DFT results

crystal & space group & system & method & remark & result & lab value \\
\hline
F4 K1 Mg1 Na1 & I4mm & -1.2% (001) biaxial strain & mBJ & - & average electron effective mass 0.65 m0 & - \\
Be1 Hg2 Te5 Zn2 & R3m & - & PBE & - & formation energy per atom -0.26 eV/atom & - \\
rutile-type nickel(II) fluoride & - & - & PBE & - & calculated VBM–CBM gap 1.39 eV & band gap 9.0 eV \\
filled skutterudite LaFe$_4$P$_{12}$ & - & -2.4% [111] uniaxial strain & RPBE & - & DOS within ~0.4 eV of E$_F$ 0.301 states/eV per atom & - \\
La2 O6 Ti1 V1 & Fm$\bar{3}$m & - & PBEsol & doubtful: it includes the strain energy of another functional's geometry & formation energy per atom -3.16 eV/atom & - \\
Nb1 Sc1 Te3 & R$\bar{3}$ & - & PET-OMAD-S (machine-learned potential) & - & average volume per atom 26.2 Å3/atom & - \\
Al2 In3 P5 & R3m & +2.4% strain along [0001], no Poisson relaxation & GFN1-xTB (tight binding) & - & total energy per atom referenced to zero strain 5.327 meV atom⁻¹; uniaxial stress (tension positive) 2.858 GPa & - \\
Ga1 N5 Sc4 & C2/m & - & PBE & - & average electron effective mass 0.30 m0 & - \\